Q: What does HISS give for In3Al3Os2Hf4 in P-6m2, no. 187 (superlattice period 1 + 1)?
A: The calculated band gap is 0.0 eV.

Q: What does LDA give for a sheet of Mn2Ga2Se5 (two layers, parallel, Se over Se)?
A: The calculated band gap is 0.0 eV.

Q: What does CAM-B3LYP give for Ta2YLaO8 in P2/c, no. 13 (superlattice period 2 + 2) (remark: doubtful: differences from other cells or methods may come from unequal k-meshes, smearings or other settings)?
A: The calculated band gap is 8.9 eV.

Q: What does HSE06 give for IrAlTa3Zr3 in R3, no. 146 (superlattice period 1 + 1)?
A: The calculated band gap is 0.0 eV.

Q: What does PBEsol give for Sr2BaTeSeS in P1, no. 1 (superlattice period 2 + 2)?
A: The calculated band gap is 1.7 eV.

Q: What does rev-vdW-DF2 give for TaSeS in R3m (2 + 2 superlattice)?
A: The calculated band gap is 0.0 eV.
Experimentally, TaSeS (1T, P-3m1) has a band gap of 0 eV (a metal, no gap).

Task: estimate the DD-RSH-CAM result for wurtzite cadmium(II) sulfide.
Answer: calculated band gap 2.6 eV
Measurements on it find a band gap of 2.42 eV (bulk).

Q: What does M06-SX give for lanthanum sulfochloride in P4/nmm, no. 129?
A: The calculated band gap is 2.0 eV.

Q: What does r²SCAN give for Fe2Sr2As2N in C2/m, no. 12?
A: The calculated band gap is 0.0 eV.

Q: What does r²SCAN give for dicobalt carbide in Pnnm, no. 58?
A: The calculated band gap is 0.0 eV.

Task: estimate the r²SCAN result for CaHgGe in P63/mmc.
Answer: calculated band gap 0.0 eV

Q: What does BLYP give for InBiTeSe in R3m (1 + 1 superlattice)?
A: The calculated band gap is 0.6 eV.